Simulation summary

We ran PBEsol on Ti1 W3 (Fm-3m) and found that its V/N is 15.5 Å³/atom.
We ran LDA on K3Ba (Fm-3m) and found that its V/N is 61.7 Å³/atom.